First-principles data

rhombohedral LiThNSe in R3̄m, +2.25% [112̄0]/[11̄00] shear strain by PBE0-1/3 => theoretical lowest direct band-gap energy E_dir 4.156 eV, strain energy per atom 1.394 meV per atom, shear component of the stress tensor 1.051 GPa
trigonal Mg₂Cd₃HgSe₆ in P3m1 by PET-OMat-S (machine-learned potential) => ΔEf -0.76 eV atom⁻¹